DFT-PBEsol predicts that NbWFe4(20-23) [No. 186] has a surface energy σ of 3.5 J/m^2.